Calculated properties

formula & space group & functional & remark & enthalpy of mixing ΔH$_{mix}$ from the I4/m end members Cs$_2$AgPbCl$_6$ and Cs$_2$AgPbBr$_6$ [meV per atom] \\
\hline
Cs$_2$AgPbBr$_3$Cl$_3$ & Fmm2, no. 42 & SevenNet-0 (machine-learned potential) & doubtful: the cell and its end members may not have kept one structure & 1.380 \\